[PBEsol ΔSCF on r²SCAN+rVV10 geometries] bare CoSi2(111), ending in a Si-Co-Si trilayer, surface Co atom (bonded to 7 Si, and to S of the adsorbate; 0.3 Å below the adsorbate-free surface's top heavy atom) beside intact adsorbed BuSH, coverage 0.91 per nm² (remark: its lab check passed, but had no case like this): Co 2p3/2 BE shift from the substrate signal = -0.15 eV
[r²SCAN ΔSCF on r²SCAN+rVV10 geometries] bare Co(0001) surface, surface Co atom (bonded to 9 Co, and to 2 F of the adsorbate; 0.1 Å above the adsorbate-free surface's top heavy atom) beside reacted F2 (split into 2 × F (on Co)), adsorbate coverage of 1.19 per nm² (remark: its lab check passed, but had no case like this; other products may be lower; about the mean of a spin-split line): Co 2p3/2 BE shift from the substrate signal = -0.06 eV, initial-state component of the Co 2p3/2 binding energy shift with respect to the substrate line = -0.19 eV, ΔBE_final(Co 2p3/2) vs. substrate peak = 0.13 eV